{"formula": "CaGeO₃", "sg": "No. 15", "xc": "r2SCAN meta-GGA", "theoretical density [g/cm³]": 3.98, "signed distance to the hull of all other phases (positive above) [meV per atom]": 14, "E_coh [eV per atom]": 5.42, "experiment": "CaGeO3 (perovskite, Pnma): density = 5.17 g/cm³"}
{"formula": "Lu-Rh-Bi compound Lu₆RhBi₂", "sg": "No. 189", "xc": "r2SCAN meta-GGA", "theoretical density [g/cm³]": 11.08, "signed distance to the hull of all other phases (positive above) [meV per atom]": 4, "E_coh [eV per atom]": 4.67, "D(EF) [per eV per atom]": 0.48}
{"formula": "Al₂CaSe₂S₂", "sg": "No. 166", "xc": "r²SCAN+rVV10", "theoretical density [g/cm³]": 3.09, "signed distance to the hull of all other phases (positive above) [meV per atom]": 64, "E_coh [eV per atom]": 4.50}
{"formula": "Th-Mn-Ga-Sn compound ThMn₆Ga₂Sn₄", "sg": "No. 191", "xc": "r2SCAN meta-GGA", "theoretical density [g/cm³]": 7.90, "signed distance to the hull of all other phases (positive above) [meV per atom]": 32, "E_coh [eV per atom]": 3.60, "D(EF) [per eV per atom]": 0.52}
{"formula": "thallium tin selenide TlSn₂Se₃", "sg": "No. 164", "xc": "r²SCAN+rVV10", "theoretical density [g/cm³]": 6.92, "signed distance to the hull of all other phases (positive above) [meV per atom]": 27, "E_coh [eV per atom]": 3.35, "D(EF) [per eV per atom]": 0.55}
{"formula": "2H-YCuO2", "sg": "P63/mmc", "xc": "r2SCAN meta-GGA", "theoretical density [g/cm³]": 5.00, "signed distance to the hull of all other phases (positive above) [meV per atom]": 20, "E_coh [eV per atom]": 6.01}
{"formula": "nickel cobalt oxide NiCoO₃", "sg": "No. 148", "xc": "r2SCAN meta-GGA", "theoretical density [g/cm³]": 6.30, "signed distance to the hull of all other phases (positive above) [meV per atom]": -2, "E_coh [eV per atom]": 4.78, "D(EF) [per eV per atom]": 0.37}
{"formula": "V2GaC", "sg": "P63/mmc", "xc": "r2SCAN meta-GGA", "theoretical density [g/cm³]": 6.48, "signed distance to the hull of all other phases (positive above) [meV per atom]": -58, "E_coh [eV per atom]": 5.54, "D(EF) [per eV per atom]": 0.58, "experiment": "density = 6.39 g/cm³ (theoretical density from lattice parameters)"}